Calculated properties

At the HSE06@PBE level, the (100) face of ordered In0.5Al0.5P0.5As0.5 (Pmn21) (8.2-Å-thick slab) shows a computed minimum direct energy gap of 2.103 eV. According to DFT (LDA), Sn substituting for Al (site 1 of 2) in ScAlN2 (P3m1) (1 in 8) (remark: doubtful) has a total spin magnetic moment of the cell of 0.425 Bohr magnetons and a maximum local spin moment of 0.064 Bohr magnetons. According to rev-vdW-DF2, the neutral Va_Sn defect (site 4 of 6) in Ge3SiSn3 (Cm) (42-atom supercell, referenced to the pure elements) (remark: doubtful: it includes the strain energy of another functional's geometry) has a formation energy E_f of 0.9 eV. According to DFT-r2SCAN, the (110) face of Ga5Ni4Ru (P4/mmm) (8.3-Å-thick slab) has a mean nearest-neighbor separation of 2.454 Å, a geometric slab thickness excluding atomic radii of 6.562 Å and a minimum distance between any two atoms of 2.375 Å. According to vdW-DF3-opt2, the neutral P_Ga defect (site 3 of 3) in As4Ga3In3P2 (P3m1) (48-atom supercell, referenced to the pure elements) (remark: doubtful: it includes the strain energy of another functional's geometry) has a formation energy E_f of 1.8 eV. According to SG4, TiCuAl2 (R-3m) has an electronic density of states near the Fermi level (within about 0.4 eV) of 0.752 states/eV per atom. According to r²SCAN+D3(BJ), LuHCl (R-3m) has a cell length a of 3.609 Å, a unit cell dimension c of 26.87 Å, a mass density of 6.950 g/cm^3, a mean nearest-neighbor separation of 2.298 Å and an average interlayer spacing of 8.955 Å. According to N12, a neutral Ti vacancy in TiV2Ir (P42/mmc) (32-atom cell) has an electronic density of states near the Fermi level (within about 0.4 eV) of 0.960 states/eV per atom. At the DFT (LDA) level, the (010) face of NiSe4V2 (C2/m) (5.0-Å-thick slab) shows an electronic density of states near the Fermi level (within about 0.2 eV) of 0.634 states/eV per atom. At the GFN1-xTB (tight binding) level, 3R-NbSe2 (R3m) (remark: doubtful: it relaxed to a cell whose proportions differ from the given one's by over 8%) shows an electronic density of states near the Fermi level (within about 0.4 eV) of 1.119 states/eV per atom. At the DFT-PBEsol level, the (11-20) face of AgBr3 (R-3m) (12.5-Å-thick slab) shows a surface energy σ of 0.1 J/m2. At the DFT-r2SCAN level, the (11-20) face of Cl6CsI (R-3m) (10.0-Å-thick slab) shows a surface energy σ of 0.0 J/m2.